DFT results

Calculations on IrCo3Si4 in Pm with PBE yield a density of states within about 0.2 eV of the Fermi level of 0.408 states/eV per atom, a spin polarisation near the Fermi level of -17.28 % and a largest spin moment on one atom of 0.301 μB.